First-principles data

Q: What does r²SCAN+rVV10 give for KTaBr6 (F-43m)?
A: The K0 is 13 GPa.

Task: estimate the GGA-PBE result for MgNiN (P42/mmc).
Answer: K0 125 GPa

Q: What does r²SCAN give for PaBeGa (P63/mmc)?
A: The K0 is 116 GPa.

Task: estimate the r²SCAN result for PbEuSe2 (P4/mmm).
Answer: K0 50 GPa